Calculated properties

Within a mean-field microkinetic model on rev-vdW-DF2 (worse than guessing on published processes), thermal ALD of MoSi2 on Si-terminated hexagonal MoSi2(10-11) from Mo(PF3)6, then SiH3CH3 (doses: 10 Pa for 2 s then 100 Pa for 10 s, with 5 s purges) (remark: this model missed its lab check; saturation is unsure, as dense layers rebuild the surface; no growth of MoSi2, with solid SiC favoured; that may be false, as this functional puts deposition too far uphill) is found to have a net Mo atom uptake per ALD cycle at 200 °C of 0.00 atoms/nm² and a net Si atom uptake per ALD cycle at 200 °C of 0.00 atoms/nm².

Within r²SCAN+rVV10, a 6-atom W cluster on clean h-La2O3(0001) (lowest-lying isomer found, unreacted with the support) (remark: this method missed its lab check; rests on an intact structure that is metastable against reacting with the surface) is found to have an Eb = [n E_adatom/slab − E_cluster/slab − (n − 1) E_slab]/n of 3.19 eV, a binding energy of one atom to the rest of the adsorbed cluster, relative to an isolated adatom (positive if bound) of 4.34 eV, a formation energy per atom with respect to bulk metal of 2.98 eV, an E_bind per atom, free-atom reference (positive = stable) of 5.37 eV, a splitting energy into 4-atom + 2-atom adsorbed clusters of 5.11 eV and a splitting energy into 3-atom + 3-atom adsorbed clusters of 4.83 eV.

Within DLPNO-CCSD(T)/CBS//B3LYP-D4 plus ωB97M-V/SMD solvation, the water-induced splitting of the Si–N linkage of Si(NH2)3-NH2 (a molecular model of silicon nitride) in aqueous media (no additional explicit waters, 1 M etchant, associative pathway) (remark: this method missed its lab check; ωB97M-V's Si-N barriers are far below those from measured etch rates) is found to have an activation free energy at 25 °C (largest rise from the reactants or any earlier minimum) of 103.4 kJ mol⁻¹ and a log10(k_Eyring/s⁻¹) per bond at 25 °C in pure water of -5.3.

The (Na_Mg + N_O) complex in magnesium oxide (charge 0, spin 1, about C2v symmetry, nucleus: Mg with 5 O at 2.02 to 2.12 Å and 1 N at 2.22 Å, 2.22 Å from the atom with the most spin, mean of 4 alike) was studied in PBEsol on HSE06 geometries (remark: the isotropic part lacks core polarization), where its isotropic HFCC of magnesium-25 equals 1.69 MHz and its axial component b of the ²⁵Mg hyperfine tensor (A∥ = A_iso + 2b) equals -0.41 MHz.

Within r²SCAN, the (Si_Hf + N_O) complex in tetragonal hafnium silicate (space group I4_1/amd) (charge +3, atom: N with 2 O at 1.46 Å, 1 Si at 1.85 Å and 1 Hf at 2.91 Å, part of the defect) is found to have a N Bader charge q (ground state) of -0.28 e.

An F atom (bonded to 3 Ru of the surface) of reacted SF4 (split into F3S (on Ru) and F (on Ru)) on bare Ru(0001) (coverage 0.99 per nm²) was studied in r²SCAN ΔSCF on r²SCAN+rVV10 geometries (remark: not checked against measurements; other products may be lower), where its ΔEB(F 1s) + Φ(adsorbate-free surface), relative to the average over 4 F bonded to S in gaseous SF4 equals -5.80 eV, its initial-state part of the F 1s shift (relative to F bonded to S in gaseous SF4, a mean over 4 such atoms, after adding the adsorbate-free surface's work function) equals -1.68 eV and its final-state (screening) part of the F 1s shift (relative to F bonded to S in gaseous SF4, a mean over 4 such atoms, after adding the adsorbate-free surface's work function) equals -4.12 eV.

Within r²SCAN+rVV10, a •C≡Si_3 centre near the polar-face 4H-SiC/SiO2 interface (0.8 Å into the 4H-SiC from interface 2, the C face, (000-1), of 4H-SiC against SiO2, total charge 0, reaction: C-H + HCl → C-Cl + H2) (remark: one path at one site in one model; an end point may not be fully relaxed; not checked against measurements) is found to have a saddle-point energy measured from the neutral passivated site and a gas-phase HCl molecule at infinite separation of 5.97 eV and a ΔE of reaction, isolated reactants to isolated products of 1.75 eV.

The Li_Y defect in monoclinic YAl3N4 (space group Cm) (alloy with ordered site occupancies) was studied in r²SCAN with HSE06 band edges, where its highest stable charge q equals 2 e and its lowest stable defect charge state equals -2 e.

layered hexagonal (held flat) ZnO with Be on 25% of the cation sites (clamped to the wurtzite phase's (0001) plane at +2% biaxial strain, one quasi-random Zn36Be12O48 cell) was studied in r²SCAN+rVV10 (remark: not checked against measurements), where its lattice constant a equals 3.150 Å and its unit-cell parameter c equals 4.790 Å.

The (Na_i + Ge_Si) complex in alpha-quartz silica (charge 0, spin 1/2, about C1 symmetry, nucleus: O with 1 Si at 1.59 Å and 1 Ge at 1.82 Å, 1.82 Å from the atom with the most spin) was studied in r²SCAN on HSE06 geometries (remark: this charge is never the stable one; the sign means little, as η is near 1), where its ¹⁷O quadrupolar coupling constant CQ equals -4.26 MHz.

the gas-phase ion-pair formation e⁻ + ZnH(NMe2) → ZnH⁻ + NMe2⁺ (rearranged) + e⁻ was studied in r²SCAN-D4//ωB97X-D3(BJ) (remark: not checked against measurements), where its thermodynamic energy threshold E_thr at 0 K equals 8.00 eV.

Within PBEsol ΔSCF on r²SCAN+rVV10 geometries, a surface Co atom (bonded to 9 Co, and to Si and Br of the adsorbate; 0.2 Å above the adsorbate-free surface's top heavy atom) beside reacted SiBr4 (split into BrSi (on Co) and 3 × Br (on Co)) on bare Co(0001) (coverage 1.19 per nm²) (remark: its lab check passed, but had no case like this; its calibration, in a metal, may not carry over; other products may be lower; about the mean of a spin-split line) is found to have a Co 2p3/2 binding energy (referenced to the Fermi level, calibrated to one measured line) of 778.10 eV.

Within r²SCAN, an O atom (bonded to 1 In and 3 Zn; 3.54 Å from the defect) at interstitial H (charge +1; as a hydroxyl; nearest metals Ga at 2.3 Å, Zn at 2.3 Å, Zn at 2.7 Å, Ga at 2.8 Å and In at 3.0 Å) in low-density a-InGaZnO4 (ρ = 5.53 g/cm³) (remark: such values missed their lab check; a learned potential made the glass) is found to have an oxygen-17 quadrupolar coupling C_Q of -1.52 MHz and a quadrupole asymmetry parameter η of 0.39.

H_i defect in amorphous Al-Sn-Zn oxide, cation ratio Al:Sn:Zn = 1:2:4 was studied in r²SCAN (remark: a learned potential made the glass; not checked against measurements; the RPA puts such levels lower in energy; some of its traps are shallow in r2SCAN, and may ionise in a larger cell), where its site-to-site variation (standard deviation) of the +1/-1 defect level equals 0.21 eV and its site-to-site variation (standard deviation) of the +1/-1 level, after any energetically favourable hop at each charge equals 0.25 eV.

Within HSE, Nb on Ge's site in diamond-cubic Ge (space group Fd-3m) (in its lowest form at each charge) (remark: a charge isn't stable at this strain) is found to have a charge transition level ε(0/-1) relative to the VBM at +2% biaxial strain in the (001) plane, most favorable defect orientation of -0.010 eV.

Within r²SCAN ΔSCF on r²SCAN+rVV10 geometries, a surface Al atom (bonded to F and 4 O, and to Cl of the adsorbate; 1.9 Å below the adsorbate-free surface's top heavy atom) beside intact adsorbed SiHCl3 on a-Al2O3 (7.2 F/nm²) (coverage = 0.90/nm2) (remark: its lab check passed, but had no case like this; one small patch, and a learned potential made the glass; the surface is metastable, as it has a lower form; at best metastable, as a reacted form is lower) is found to have an aluminum 2p3/2 core-electron binding energy shift (ΔCEBE) from the same level in the substrate of 0.75 eV, an Al 2p3/2 CLS in the initial-state approximation, relative to the substrate peak of 0.72 eV and a final-state contribution to the Al 2p3/2 core-level shift relative to the substrate peak of 0.03 eV.

Within HISS, an In vacancy near the interface of Al2O3 on cation-terminated In0.5Ga0.5As(001) (6.4 Å into the In0.5Ga0.5As from interface 2, the lower cation-terminated (001) face of In0.5Ga0.5As against Al2O3, at a site bonded to 4 As) (remark: one site in one model; one charge is only metastable; the defect moves or rebonds away from this site; the same calculation in HSE06 missed its lab check) is found to have a +2/+1 CTL relative to the In0.5Ga0.5As VBM of -0.04 eV and a +1/0 CTL relative to the In0.5Ga0.5As VBM of 0.94 eV.

MgCp2 adsorbed on W(110), with half a layer of O in threefold hollows (2×1) (undissociated, 0.88 molecules/nm²) was studied in r²SCAN+rVV10 (remark: partly dissociated, with a bond stretched by over 18%), where its shortest bond from adsorbate C to surface W equals 2.38 Å, its shortest bond from adsorbate Mg to surface O equals 2.06 Å, its shortest bond from adsorbate H to surface W equals 2.13 Å, its largest Δr(Mg–C) upon adsorption equals 1.297 Å, its largest Δd(C-C) on adsorption equals -0.052 Å and its largest Δr(C–H) upon adsorption equals 0.030 Å.

adsorbed HBr on the Al-terminated ZrAl3(110) slab in the D0₂₃ structure was studied in rev-vdW-DF2 (remark: this method missed its lab check on binding energies), where its harmonic ΔG_ads at 200 °C, 10 Pa equals 0.69 eV, its harmonic ΔG_ads at 300 °C, 10 Pa equals 0.89 eV and its harmonic ΔG_ads at 400 °C, 10 Pa equals 1.09 eV.

Cl bound to a monovacancy in cubic niobium (space group Im-3m) was studied in r²SCAN (remark: not checked against measurements), where its common logarithm of the vacancy content per matrix atom that puts half of the Cl in Cl–vacancy complexes at 100 °C equals -36.2, its common logarithm of the vacancy content per matrix atom that puts half of the Cl in Cl–vacancy complexes at 400 °C equals -20.5 and its common logarithm of the vacancy content per matrix atom that puts half of the Cl in Cl–vacancy complexes at 800 °C equals -13.3.

Within rev-vdW-DF2//r²SCAN+rVV10, the reaction N-H* + AlMe2(OiPr) → N-AlMe(OiPr)* + CH4 (first ligand exchange) on TiN(111) terminated by a full NH layer at the next N lattice sites (0.93 nm² surface cell) (remark: r2SCAN+rVV10 missed its lab check on barriers) is found to have a surface reaction barrier from the adsorbed reactant, E_act of 0.79 eV, a relative energy of the transition state (zero = separated reactants) of -0.37 eV, a reverse barrier height with respect to the products in their adsorbed state of 1.88 eV and an Ea,overall incl. desorption (largest energy increase from any state to a later one) of 0.79 eV.

Within DD-PBE0 on HSE06 geometries, the (Vac_Al + B_Al) complex in aluminum nitride (charge -1, spin 1, about C1 symmetry, nucleus: Al with 4 N at 1.87 to 1.93 Å, 4.55 Å from the atom with the most spin) (remark: the isotropic part lacks core polarization) is found to have an isotropic hyperfine parameter a for ²⁷Al of -13.5 MHz and a ²⁷Al anisotropic hyperfine constant b (A∥ = a + 2b) of 0.44 MHz.

Within r²SCAN+rVV10//rev-vdW-DF2, the elementary step Si3H8* → SiH3SiH2* + SiH3* on Ru/Si-terminated RuSi(110) in the CsCl structure, precovered with 14.4 Si nm⁻² (surface cell area 0.97 nm²) (remark: not checked against measurements; the surface itself rearranges) is found to have a reaction energy at infinite separation of the adsorbed species of -0.47 eV.

Within r²SCAN+rVV10, Mg-Zr co-doped h-BN-like GaN (16.7% Mg, 16.7% Zr of cation sites), constrained to be planar (εxx = εyy = +2% referred to the wurtzite phase's (0001) plane, one SQS realization, Ga32Mg8Zr8N48) (remark: not checked against measurements) is found to have an energy relative to the wz film of 239.3 meV per formula unit.

Within HSE, a regular Ge-O bond near the interface of HfO2 on Ge(001) (0.0 Å into the Ge from interface 1, the upper (001) face of Ge against HfO2, total charge 0, reaction: Ge-O + H2 → Ge-H + H-O) (remark: one path at one site in one model; the bonds that change differ from those named; an end point may not be fully relaxed; not checked against measurements) is found to have an ETS relative to neutral site + H2(g) of 1.90 eV.

The (H_i + Mg_Zr) complex in monoclinic zirconium dioxide (charge 0, spin 1/2, about C1 symmetry, nucleus: O with 3 Zr at 2.08 to 2.17 Å and 1 O at 2.35 Å, 2.35 Å from the atom with the most spin) was studied in HSE (remark: this charge is never the stable one), where its smallest-magnitude principal value of the ¹⁷O hyperfine tensor equals -3.18 MHz, its ¹⁷O principal hyperfine coupling constant (middle by magnitude) equals -3.98 MHz, its principal component of A(¹⁷O) with the largest absolute value equals -114 MHz and its core-polarization contribution to the ¹⁷O isotropic hyperfine coupling constant equals 31.4 MHz.

Within ωB97M-V/C-PCM//B3LYP-D4, aq. H2O2 oxidation of In(OH)2(H2O)-AsH2 (In-As bond, InAs cluster model) (4 more waters included explicitly, 1 mol dm⁻³ etchant, oxidation proceeds stepwise) (remark: this method missed its lab check; the change with temperature is unreliable; B3LYP-D4 and ωB97M-V disagree, so the saddle may be misplaced; probably too high, as this functional overestimates saddles with a long O-O bond; the metal has fewer neighbors than in many solids, so may react far more easily than its film; the metal may hold too few waters; ωB97M-V's barriers on metals are below measured ones) is found to have a common logarithm of the transition-state theory (TST) rate per bond per second in 1 molar etchant at 80 °C of -6.6.

Within RPBE on r²SCAN+rVV10 geometries, a polar Pca2_1 ZrO2(111) slab between the (0001) faces of two ruthenium electrodes shorted together (6 cation planes thick, hcp Ru strained to fit the film, abrupt single-domain model, polarization counted from cubic fluorite, with 1/2 O added and 1/2 H added for each outermost cation at its top interface, polarized away from the top interface) (remark: not checked against measurements) is found to have a change in electron barrier height at the top interface relative to the stoichiometric interface of 0.30 eV.

Within r²SCAN on r²SCAN+rVV10 geometries, a Si atom (bonded to 3 C and Cl) of intact adsorbed SiMe3Cl on clean anatase-TiO2(101) slab (coverage = 0.86/nm2) (remark: at best metastable, as a reacted form is lower) is found to have a ground-state q_Bader(Si) of 2.79 e, a Bader charge on core-ionised Si, counting the hole's positive charge of 1.87 e and a Bader electron gain ΔN of the adsorbate in response to core ionization (overestimates the transferred charge) of 0.08.

The Hg_Ga defect in gallium phosphide (charge 0, spin 1/2, about Cs symmetry, nucleus: P with 4 Ga at 2.36 to 2.37 Å, 3.76 Å from the atom with the most spin, mean of 2 alike) was studied in HSE (remark: probably depends on the cell's size; sensitive to the k-mesh; the isotropic part lacks core polarization), where its smallest-magnitude principal value of the ³¹P hyperfine tensor equals -1.55 MHz, its intermediate-magnitude principal value of the ³¹P hyperfine tensor equals -2.04 MHz and its ³¹P principal hyperfine coupling constant (largest in magnitude) equals 54.3 MHz.

Within PBEsol ΔSCF on HSE06 geometries, an N atom (bonded to 3 Ga at 1.83 to 1.84 Å; 2.1 Å from the defect's centre; 4.2 Å into the GaN from the interface at the Ga face (0001) of GaN) at a Ga vacancy (charge -3; 3.4 Å into the GaN from the interface at the Ga face (0001) of GaN) in a stack of Al2O3-covered GaN(0001) (remark: atoms' shifts narrowly missed their lab check; one small model of the interface; the glass has partly ordered; includes a wider rearrangement of the stack) is found to have a N 1s XPS chemical shift relative to the average binding energy inside defect-free GaN of -2.32 eV, an initial-state (IS) core-level shift ΔEIS of N 1s, with the mean binding energy inside the defect-free GaN taken as zero of -2.39 eV and a screening contribution to the N 1s core-level shift, referenced to the average inside the GaN without the defect of 0.07 eV.

Within LAK on r²SCAN geometries, an O atom (bonded to 2 Ga and 1 Zn at 1.83 to 1.96 Å) in amorphous In-Ga-Zn oxide (In:Ga:Zn = 2:1:2) (defect-free, quenched sample 7) (remark: such values missed their lab check; a learned potential made the glass) is found to have an oxygen-17 quadrupolar coupling C_Q of 4.52 MHz.